Computed values

AlGeTaO6 (space group P42nm, No. 102); evGW@r²SCAN; calculated band gap: 4.57 eV
AlCuAgCo (space group Pmmm, No. 47), keeping the PtAgCuAl lattice; PBEsol+SOC; calculated band gap: 0.00 eV
Al5Te6 (space group C2/m, No. 12), keeping the In5Te6 lattice; HSE06; calculated band gap: 0.00 eV
Al4RuNi2 (space group R3m, No. 160); HSE06; calculated band gap: 0.00 eV
Ca4PS2Cl (space group I4/mmm, No. 139); HSE06; calculated band gap: 2.39 eV
Ni6Pt2Co (space group C2/m, No. 12); MS-B86bl; calculated band gap: 0.00 eV
Cd2SeO (space group P-4m2, No. 115); HISS; calculated band gap: 1.34 eV
GaK3P2 (space group C2/c, No. 15); HSE06; calculated band gap: 1.94 eV
ordered MoOI0.5Cl3.5 (space group P1, No. 1); HLE17; calculated band gap: 0.57 eV
Ni2RuW2Si4 (space group P3m1, No. 156); HSE06; calculated band gap: 0.00 eV
Al3CuIn3Ge2 (space group P-62m, No. 189); HSE06; calculated band gap: 0.00 eV
Cd2Cu3AsO6 (space group C2/m, No. 12); r²SCAN+D3(BJ); calculated band gap: 0.47 eV
Sn4SO7 (space group R3), +3% shear strain between [0001] and [1-100]; BLYP+D3 (remark: doubtful: the gap is so narrow that the bands may be crossed or inverted); calculated band gap: 0.10 eV
HgCaGe (space group Pnma, No. 62); HSE06; calculated band gap: 0.00 eV
C6H2Cl2O4 (space group P21/c, No. 14), ε_biax = +1% in the (001) plane; HSE06+D3; calculated band gap: 2.06 eV
Zn2HgS2Te (space group I-4m2), at 3 GPa; AM05; calculated band gap: 0.68 eV
PbH4 (space group C2/c, No. 15), 2 GPa; PBEsol+D3(BJ); calculated band gap: 3.50 eV
Zr2Ti2C3N (space group R-3m); HSE06; calculated band gap: 0.00 eV
Mn2PbCl6 (space group P-31m, No. 162), [0001] axis strained uniaxially by +2%; RS-DDH (remark: doubtful: the step to a band edge, which was taken from another method's bands, may not hold here); calculated band gap: 4.82 eV
AlScHgSe2Te2 (space group C2, No. 5); SCAN; calculated band gap: 1.03 eV
RbCl2 (space group I4/mmm, No. 139), ε_biax = -1.5% in the (110) plane; HISS; calculated band gap: 5.13 eV
InYBi2O6 (space group Pc, No. 7), ε_biax = -1.2% in the (001) plane; HSE06; calculated band gap: 4.15 eV
AgTePSe (space group R3m); PBEsol+D3(BJ); calculated band gap: 0.17 eV
CrPdSe4 (space group P2/m, No. 10), without spin polarization; rev-vdW-DF2; calculated band gap: 0.00 eV
SnZn2Se4 (space group I-42m, No. 121); GW (G0W0@HSE06); calculated band gap: 2.18 eV
LaInCdTeSe2 (space group Pm); HSE06; calculated band gap: 1.77 eV
B2 AlPd, [111] axis strained uniaxially by -1%; HSE06; calculated band gap: 0.00 eV
rock-salt HgO (space group Fm-3m, No. 225), 12 GPa; HSE12s; calculated band gap: 0.00 eV [measured: HgO (Pnma) at ambient pressure: band gap 2.21 eV (300 K)]
ordered MgS0.5Se0.5 (space group P3m1, No. 156); GW (G0W0@PBE); calculated band gap: 4.47 eV
Ba4Ge3O10 (space group I4/mmm, No. 139), keeping the Ba4Sn3O10 lattice; PBEsol; calculated band gap: 0.00 eV
InNiTlF6 (space group P312, No. 149), keeping the TlNiGaF6 lattice; DD-RSH-CAM; calculated band gap: 6.60 eV
Pt4NbSe8Te2 (space group P3m1, No. 156), (0001) in-plane biaxial strain of +2.4%, no out-of-plane cell relaxation; HSE06+D3(BJ); calculated band gap: 0.00 eV